SiH<sub>2</sub>I on Ni/Si-terminated NiSi(111) with 6.9 preadsorbed Cl atoms/nm², periodic surface cell of 1.16 square nanometres by rev-vdW-DF2 -> total net Bader charge summed over the adsorbate atoms 0.12 e, work-function difference between the surface with and without the adsorbate -0.14 eV, highest unscaled harmonic adsorbate frequency ω<sub>max</sub> 2177 1/cm
germanium in #227, ordered alloy formed by replacing 1 out of every 16 Ge atoms with O, (111)[11-2] shear deformation of neutral Imm2-Ge<sub>15</sub>O, remaining stresses relaxed to zero by HSE06 on r2SCAN geometries (remark: not checked against measurements; a rough estimate, from a coarse k-mesh; the cell distorts with no load, and only one orientation of that was followed; earlier instabilities weren't tested) -> theoretical strength in shear τ<sub>th</sub> (estimated at the strain of the r²SCAN stress peak) 4.95 GPa
4H-carborundum in #186, germanium-oxygen pair (GeSi–OC), 4H, charge state +1, S = 1/2, hexagonal C and quasi-cubic Si sites, approximately Cs symmetry by DD-PBE0 on HSE06 geometries -> combined contribution of all carbon atoms to the net spin magnetisation 0.24 electrons, combined contribution of all germanium atoms to the net spin magnetisation 0.41 electrons, combined contribution of all oxygen atoms to the net spin magnetisation 0.12 electrons, combined contribution of all silicon atoms to the net spin magnetisation 0.23 electrons
amorphous HfO2 with 6.7 OH per nm², then modified (OH replaced by Br: 3.3 per nm²), recoil ejection of Br from the surface, kick along the outward normal to the Br atom, which has 2 Br-Hf bonds to the surface and lies 2.00 Å below the highest atom, 1.19 nm² cell at 0 K by r2SCAN+rVV10 on r2SCAN geometries (remark: not checked against measurements; a learned potential made the glass) -> unrelaxed binding energy of Br (cost of removal as a neutral atom, all atoms fixed) 5.34 eV
Re(0001) clean surface, reaction WCl5 → WCl4* + Cl* (dissociative adsorption), 1.05 nm² simulation cell by rev-vdW-DF2//r2SCAN+rVV10 (remark: not checked against measurements) -> energy of adsorption before reaction, with negative values for bound states -4.46 eV, reaction energy ΔE, separated reactants → product -4.58 eV, reaction energy ΔE, separated reactants → product, at the most favorable site found -5.21 eV
free-standing defect-free H-phase WSe<sub>2</sub> monolayer with one Ta adatom, at 2% biaxial tensile strain, at the site of strongest binding by r2SCAN+rVV10 -> out-of-plane distance from the center plane of the sheet 0.00 Å, Bader charge of Ta 1.41 e, Hirshfeld moment on Ta 0.17 μ_B, N↑ − N↓ 1 μ_B, distance of closest approach between Ta and Se atoms 2.53 Å, distance of closest approach between Ta and W atoms 2.60 Å
GaN in P63mc, interstitial Cu at the threading edge (a-type) dislocation, Burgers vector 1/3⟨11-20⟩, line along [0001], glide plane (1-100), core structure: 8 ring, one defect per 10.4 Å of line by HSE06 on r2SCAN geometries (remark: not checked against measurements) -> equilibrium charge state q at the dislocation core for E<sub>F</sub> = E<sub>VBM</sub> + E<sub>g</sub>/2 1 e, thermodynamically stable defect charge state in bulk, midgap Fermi level 1 e, (+1/-1) transition level above the bulk valence band maximum for the defect at the dislocation core 2.08 eV
hydroxylated wurtzite ZnO(0001) surface with 5.6 OH per nm² in bridge sites, surface Zn atom (bonded to 4 O, and to Cl of the adsorbate; 1.0 Å below the adsorbate-free surface's top heavy atom) beside intact adsorbed BCl3, θ = 0.92 nm⁻² by r2SCAN ΔSCF on r2SCAN+rVV10 geometries (remark: its lab check passed, but had no case like this; the slab has an unscreened polarization field; the slab's own field lowers the top's lines by roughly 0.2 eV against the substrate's; at best metastable, as a reacted form is lower; a bond of the surface opens) -> Zn 2p3/2 binding energy shift relative to the substrate peak 0.06 eV, initial-state contribution to the Zn 2p3/2 core-level shift relative to the substrate peak -0.34 eV
NbN(100) surface carrying 5.2 adsorbed hydrogen atoms per nm², with no adsorbates beforehand, in-plane supercell area: 0.78 nm2 by r2SCAN+rVV10 (remark: a rebuilt layer, which a real surface needn't reach) -> mean Bader charge before modification of surface Nb bonded to 1 H of the added atoms 1.71 e, average Bader charge on surface Nb atoms with 1 added H, after surface modification 1.56 e, avg. Nb-N back bond length, surface before modification, intact bonds, surface Nb with 1 added H 2.205 Å, mean Nb–N back-bond length after modification, intact back bonds of surface Nb bonded to 1 added H 2.197 Å
bare (100) surface of TiN, ordered monolayer of the alcohol C12H26O (R-OH → RO* + ½ H2, R = dodecyl), Γ = 3.2 molecules nm⁻², 2/cell by r2SCAN+rVV10 on rev-vdW-DF2 geometries (remark: this kind of calculation missed its lab check; such changes were mostly too negative) -> overlayer-induced change in work function ΔW 0.25 eV
the reactant complex of the gas-phase protolysis CuI + H2O2 → Cu(OOH) + HI, singlet by ωB97M-V//ωB97X-D3(BJ) (remark: not checked against measurements) -> enthalpy minus the summed enthalpies of the isolated reactants, all at 298 K -83.6 kJ mol⁻¹
zircon (ZrSiO<sub>4</sub>), nitrogen-phosphorus pair (NO–PSi), charge -2, Cs symmetry, local vibrational mode: the 3rd highest of 3, in a phonon gap by HSE06 at r2SCAN's lattice (remark: its lab check passed, but had no case like this) -> harmonic wavenumber 761 1/cm